DFT results

- CdSnO2 (Imma): LDA m_e* 0.75 m₀
- Cd4SeTe3 (P-4m2): PBE m_e* 0.05 m₀
- K2TaNbO6 (P4mm): optB88-vdW m_e* 0.41 m₀
- Mg2Cd2HgTe5 (P3m1): PBE m_e* 0.06 m₀
- AuLi2AsO4 (P-42m): r2SCAN m_e* 0.38 m₀
- BP (P-6m2), -1% biaxial strain in the (0001) plane: LDA (VWN) m_e* 0.31 m₀; vs observed: unstrained BP (zincblende, F-43m): electron mass = 0.67 m_e (300 K)
- Ca2Mg4SbBi3 (Cm): PBE (remark: doubtful) m_e* 0.06 m₀
- Hg2Zn6S7Se (P3m1), +2% biaxial strain in the (11-20) plane: PBE m_e* 0.10 m₀
- BaAl2HfO6 (P4/mmm): revTPSS m_e* 0.52 m₀
- Mg2ZnO3 (P3m1), under biaxial strain of -2.4% in the (0001) plane: mBJ m_e* 0.46 m₀
- Ba2ZrTiO6 (Amm2), under biaxial strain of +3% in the (001) plane: GLLB-SC m_e* 1.94 m₀
- W3MoSe8 (Pmm2), -1.6% uniaxial strain along [100]: rev-vdW-DF2 (remark: doubtful) m_e* 0.66 m₀
- MgHf2O5 (Cmcm), cell parameters taken from MgTi2O5: LAK m_e* 0.63 m₀
- zinc-blende GaP (F-43m), -2% uniaxial strain along [110]: PBE+D3 (remark: doubtful) m_e* 0.31 m₀; vs observed: GaP (F-43m): electron mass = 0.254 m_e (n-type, cyclotron mass, B along [100], pulsed-field cyclotron resonance)
- NaAgGeS3 (P21): PBE m_e* 0.28 m₀
- Be3CaO4 (Amm2): PBE+U m_e* 0.51 m₀
- Zn4Te3Se (P-43m): PBEsol m_e* 0.08 m₀
- BaFCl (P4/nmm): PBE+D3 m_e* 0.63 m₀
- α-quartz SiO2 (P3221), +2% uniaxial strain along [0001]: PBEsol m_e* 1.85 m₀; vs observed: SiO2 (amorphous): electron mass = 0.5 m_e (film, tunnelling effective mass, thermally grown thin oxide, Fowler-Nordheim tunnelling)
- Hf2TiSnS8, ultrathin sheet, +0.5% in-plane uniaxial strain perpendicular to the shortest lattice vector: PBEsol (remark: doubtful: the differences between the cells may be largely numerical noise or rounding) m_e* 0.34 m₀
- Sc2Y2AlN5 (C2/m): WC (remark: doubtful: the gap is so narrow that the bands may be inverted) m_e* 0.23 m₀
- Sn2AsBr (Pmn21), (010) plane strained biaxially by +2%, remaining dimensions unchanged: LDA (remark: doubtful) m_e* 0.23 m₀
- Zr3N2O3 (Cmc21): LDA m_e* 1.15 m₀
- VReS4, ultrathin sheet: LDA (VWN) m_e* 0.51 m₀